First-principles data

| crystal | system | functional | remark | result |
|---|---|---|---|---|
| Si-Si scission by HF(aq) (Si model cluster: SiH(SiH3)2-SiH3) | 1 explicit waters beyond the reactants, c(etchant) = 1 mol/L, associative | ωB97M-V/SMD//B3LYP-D4 | this method missed its lab check | Gibbs energy of the reactant complex relative to the separated reactants (25 °C) 26.1 kJ/mol; Gibbs energy of the first transition state relative to the separated reactants (Si-F forms and H transfer, 25 °C) 153.9 kJ/mol; Gibbs energy of the intermediate relative to the separated reactants (adduct, 25 °C) 144.9 kJ/mol; Gibbs energy of the second transition state relative to the separated reactants (Si-Si breaks and H transfer, 25 °C) 159.6 kJ/mol; Gibbs energy of the product complex relative to the separated reactants (25 °C) -46.8 kJ/mol |
| cleavage of the Ge–Si bond by aqueous OH⁻ in the GeH2(SiH3)-SiH3 cluster model of SiGe | 1 M etchant, no further explicit water, direct path not via an adduct | r2SCAN-D4/SMD//B3LYP-D4 | this method missed its lab check; with so few waters the separated reactants lie too high, so the etchant seems too reactive | Gibbs energy of the reactant complex relative to the separated reactants (25 °C) 14.5 kJ/mol; Gibbs energy of the intermediate relative to the separated reactants (with the bond broken and a new group on the center, 25 °C) 47.6 kJ/mol; Gibbs energy of the second transition state relative to the separated reactants (H transfer, 25 °C) 58.9 kJ/mol; Gibbs energy of the product complex relative to the separated reactants (25 °C) 10.8 kJ/mol |
| reaction of H2O2 with Ge(OGeH3)2(OH)–OGeH3 (model compound for GeO2) in water that cleaves the Ge–O linkage but not the reagent's O–O bond | 3 extra explicit H2O, [etchant] = 1 M, associative pathway | LC-ωPBE-D3(BJ)/SMD//B3LYP-D4 | this method missed its lab check | Gibbs energy of the reactant complex relative to the separated reactants (25 °C) 19.5 kJ/mol; Gibbs energy of the first intermediate relative to the separated reactants (adduct, 25 °C) 72.7 kJ/mol; Gibbs energy of the second intermediate relative to the separated reactants (adduct, 25 °C) 48.1 kJ/mol; Gibbs energy of the third transition state relative to the separated reactants (Ge-O breaks, 25 °C) 54.7 kJ/mol; Gibbs energy of the product complex relative to the separated reactants (25 °C) 41.3 kJ/mol |
| Si(CH2OH)(OH)2-OSiH3 cluster (modelling a low-k film or a silane monolayer) undergoing Si-O bond cleavage by HF2⁻ in water | 3 extra explicit H2O, [etchant] = 1 M, associative pathway | PBE0-D3(BJ)/SMD//B3LYP-D4 | this method missed its lab check | Gibbs energy of the reactant complex relative to the separated reactants (25 °C) 5.4 kJ/mol; Gibbs energy of the first transition state relative to the separated reactants (Si-F forms, 25 °C) 41.2 kJ/mol; Gibbs energy of the intermediate relative to the separated reactants (adduct, 25 °C) 29.1 kJ/mol; Gibbs energy of the second transition state relative to the separated reactants (Si-O breaks and H transfer, 25 °C) 45.7 kJ/mol; Gibbs energy of the product complex relative to the separated reactants (25 °C) 10.3 kJ/mol |
| wet chemical oxidation of the Al-As bond in AlAs (cluster model Al(OH)2(H2O)-AsH2) by aqueous H2O2 | with 3 extra water molecules treated explicitly, 1 mol L⁻¹ etchant, oxidation via a multistep mechanism | LC-ωPBE-D3(BJ)/SMD//B3LYP-D4 | this method missed its lab check; includes the metal's uptake of water; the metal may hold too few waters | Gibbs energy of the reactant complex relative to the separated reactants (25 °C) -5.4 kJ/mol; Gibbs energy of the first transition state relative to the separated reactants (Al-O forms, 25 °C) 8.8 kJ/mol; Gibbs energy of the first intermediate relative to the separated reactants (with the bond whole and a new group other than water on the metal, 25 °C) 3.7 kJ/mol; Gibbs energy of the second transition state relative to the separated reactants (2 H transfers, 25 °C) 19.4 kJ/mol; Gibbs energy of the second intermediate relative to the separated reactants (with the bond whole and a new group other than water on the metal, 25 °C) -2.9 kJ/mol; Gibbs energy of the third transition state relative to the separated reactants (As-O forms, Al-As breaks, O-O breaks and H transfer, 25 °C) 69.9 kJ/mol |
| aqueous HF/H3PO4 etching of the B–O bond of B(OH)F-OSi(OH)3 (borosilicate glass cluster model) | 1 M pre-complexed etchant, +3 explicit H2O, associative route | r2SCAN-D4/SMD//B3LYP-D4 | this method missed its lab check | Gibbs energy of the reactant complex relative to the separated reactants (25 °C) 9.9 kJ/mol; Gibbs energy of the first transition state relative to the separated reactants (B-F forms and H transfer, 25 °C) 24.4 kJ/mol; Gibbs energy of the first intermediate relative to the separated reactants (adduct, 25 °C) -15.9 kJ/mol; Gibbs energy of the second transition state relative to the separated reactants (2 H transfers, 25 °C) -1.9 kJ/mol; Gibbs energy of the second intermediate relative to the separated reactants (adduct, 25 °C) -27.0 kJ/mol; Gibbs energy of the product complex relative to the separated reactants (25 °C) -22.0 kJ/mol |
| the aqueous cleavage of the Si-Si bond of Si(SiH3)(OH)2-SiH3 (a cluster model of silicon) by OH⁻ | 2 further explicit waters, etchant at 1 mol/L, associative path | PBE0-D3(BJ)/SMD//B3LYP-D4 | this method missed its lab check | Gibbs energy of the reactant complex relative to the separated reactants (25 °C) -26.9 kJ/mol; Gibbs energy of the first transition state relative to the separated reactants (Si-O forms, 25 °C) 24.6 kJ/mol; Gibbs energy of the first intermediate relative to the separated reactants (adduct, 25 °C) 7.5 kJ/mol; Gibbs energy of the second transition state relative to the separated reactants (Si-Si breaks, 25 °C) 9.8 kJ/mol; Gibbs energy of the second intermediate relative to the separated reactants (with the bond broken and a new group on the center, 25 °C) -22.7 kJ/mol; Gibbs energy of the third transition state relative to the separated reactants (H transfer, 25 °C) -25.1 kJ/mol |
| aqueous cleavage of the Si-C bond of SiH-CH2 at a corner of the cage Si4(CH2)6, whose other corners bear H (a cluster model of SiC) by F⁻ | 3 extra explicit H2O, [etchant] = 1 M, associative pathway | PBE0-D3(BJ)/SMD//B3LYP-D4 | this method missed its lab check | Gibbs energy of the reactant complex relative to the separated reactants (25 °C) 33.8 kJ/mol; Gibbs energy of the first transition state relative to the separated reactants (Si-F forms, 25 °C) 132.7 kJ/mol; Gibbs energy of the intermediate relative to the separated reactants (adduct, 25 °C) 123.4 kJ/mol; Gibbs energy of the product complex relative to the separated reactants (25 °C) 26.4 kJ/mol |
| the aqueous cleavage of the Si-O bond of SiH(SiH3)2-OH (a cluster model of silicon) by water | 3 further explicit waters, in pure water, associative path | r2SCAN-D4/SMD//B3LYP-D4 | this method missed its lab check | Gibbs energy of the reactant complex relative to the separated reactants (25 °C) 8.8 kJ/mol; Gibbs energy of the first intermediate relative to the separated reactants (adduct, 25 °C) 80.8 kJ/mol; Gibbs energy of the second intermediate relative to the separated reactants (adduct, 25 °C) 78.8 kJ/mol; Gibbs energy of the third transition state relative to the separated reactants (Si-O breaks, 25 °C) 82.2 kJ/mol; Gibbs energy of the product complex relative to the separated reactants (25 °C) 8.9 kJ/mol |
| cleavage of the Si–Ge bond by aqueous HF2⁻ in the Si(OH)3-Ge(GeH3)3 cluster model of SiGe | 3 extra explicit H2O, [etchant] = 1 M, associative pathway | ωB97M-V/C-PCM//B3LYP-D4 | this method missed its lab check | Gibbs energy of the reactant complex relative to the separated reactants (25 °C) 5.0 kJ/mol; Gibbs energy of the first transition state relative to the separated reactants (Si-F forms, 25 °C) 50.3 kJ/mol; Gibbs energy of the first intermediate relative to the separated reactants (adduct, 25 °C) 28.2 kJ/mol; Gibbs energy of the second transition state relative to the separated reactants (Si-Ge breaks, 25 °C) 17.1 kJ/mol; Gibbs energy of the second intermediate relative to the separated reactants (with the bond broken and a new group on the center, 25 °C) -17.2 kJ/mol; Gibbs energy of the third transition state relative to the separated reactants (3 H transfers, 25 °C) 10.1 kJ/mol |
| cleavage of the Ge–Ge bond in the Ge cluster model GeH2(GeH3)-GeH3 by aqueous OH⁻ | explicit solvation by 6 extra waters, 1 molar etchant, direct channel, not via an adduct | PBE0-D3(BJ)/SMD//B3LYP-D4 | this method missed its lab check | Gibbs energy of the reactant complex relative to the separated reactants (25 °C) 24.6 kJ/mol; Gibbs energy of the intermediate relative to the separated reactants (with the bond broken and a new group on the center, 25 °C) 82.5 kJ/mol; Gibbs energy of the second transition state relative to the separated reactants (H transfer, 25 °C) 103.8 kJ/mol; Gibbs energy of the product complex relative to the separated reactants (25 °C) 45.5 kJ/mol |
| Sc–O bond cleavage in Sc(OH)F(H2O)-OSc(OH)2(H2O) (a cluster model of Sc2O3) by HF in aqueous solution | 3 added explicit waters, c(etchant) = 1 mol/L, via initial addition of the new group to the metal | PBE0-D3(BJ)/SMD//B3LYP-D4 | this method missed its lab check; includes the metal's uptake of water; the metal may hold too few waters; forms with a further bridge, which can be much lower, were left out | Gibbs energy of the reactant complex relative to the separated reactants (25 °C) -76.3 kJ/mol; Gibbs energy of the first transition state relative to the separated reactants (Sc-F forms, 25 °C) -51.4 kJ/mol; Gibbs energy of the intermediate relative to the separated reactants (with the bond whole and a new group other than water on the metal, 25 °C) -109.0 kJ/mol; Gibbs energy of the second transition state relative to the separated reactants (Sc-O breaks, 25 °C) -69.1 kJ/mol; Gibbs energy of the product complex relative to the separated reactants (25 °C) -85.4 kJ/mol |
| aqueous HF + H3PO4 etch step that breaks the Si-O bond of the SiO2 model cluster Si(OSiH3)3-OSiH3 | 1 M pre-complexed etchant, +3 explicit H2O, associative route | ωB97M-V/SMD//B3LYP-D4 | this method missed its lab check | Gibbs energy of the reactant complex relative to the separated reactants (25 °C) 41.0 kJ/mol; Gibbs energy of the first transition state relative to the separated reactants (Si-F forms and H transfer, 25 °C) 70.3 kJ/mol; Gibbs energy of the first intermediate relative to the separated reactants (adduct, 25 °C) 57.9 kJ/mol; Gibbs energy of the second transition state relative to the separated reactants (H transfer, 25 °C) 59.2 kJ/mol; Gibbs energy of the second intermediate relative to the separated reactants (adduct, 25 °C) 54.0 kJ/mol; Gibbs energy of the third transition state relative to the separated reactants (Si-O breaks, 25 °C) 55.6 kJ/mol |
| the aqueous oxidation of the Si-C bond of Si(OH)2F-CH2SiH3 (a cluster model of SiC or SiCO) by H2O2 | 3 further explicit waters, etchant at 1 mol/L, multistep oxidation | r2SCAN-D4/SMD//B3LYP-D4 | this method missed its lab check | Gibbs energy of the reactant complex relative to the separated reactants (25 °C) 14.4 kJ/mol; Gibbs energy of the intermediate relative to the separated reactants (adduct, 25 °C) 53.6 kJ/mol; Gibbs energy of the second transition state relative to the separated reactants (C-O forms, Si-C breaks, O-O breaks and H transfer, 25 °C) 90.6 kJ/mol; Gibbs energy of the product complex relative to the separated reactants (25 °C) -296.4 kJ/mol |
| the aqueous cleavage of the Si-N bond of Si(NH2)2(OH)-NH2 (a cluster model of silicon nitride) by H3PO4 with H3O⁺ | 3 further explicit waters, etchant at 1 mol/L, its parts already together, associative path | ωB97M-V/C-PCM//B3LYP-D4 | this method missed its lab check | Gibbs energy of the reactant complex relative to the separated reactants (25 °C) -36.2 kJ/mol; Gibbs energy of the first intermediate relative to the separated reactants (adduct, 25 °C) -104.7 kJ/mol; Gibbs energy of the second transition state relative to the separated reactants (H transfer, 25 °C) -83.7 kJ/mol; Gibbs energy of the second intermediate relative to the separated reactants (adduct, 25 °C) -95.3 kJ/mol; Gibbs energy of the third transition state relative to the separated reactants (Si-O forms, 25 °C) -64.0 kJ/mol; Gibbs energy of the third intermediate relative to the separated reactants (adduct, 25 °C) -113.8 kJ/mol |
| SiF3-NHSiH3 + H2O reaction in aqueous solution (Si–N cleavage, silicon nitride cluster model) | 2 additional explicit water molecules, pure water, associative mechanism | ωB97M-V/SMD//B3LYP-D4 | this method missed its lab check | Gibbs energy of the reactant complex relative to the separated reactants (25 °C) 21.4 kJ/mol; Gibbs energy of the first transition state relative to the separated reactants (Si-O forms, 25 °C) 25.2 kJ/mol; Gibbs energy of the first intermediate relative to the separated reactants (adduct, 25 °C) 7.4 kJ/mol; Gibbs energy of the second transition state relative to the separated reactants (Si-O forms, 25 °C) 41.0 kJ/mol; Gibbs energy of the second intermediate relative to the separated reactants (adduct, 25 °C) 38.8 kJ/mol; Gibbs energy of the third transition state relative to the separated reactants (Si-O breaks and H transfer, 25 °C) 39.8 kJ/mol |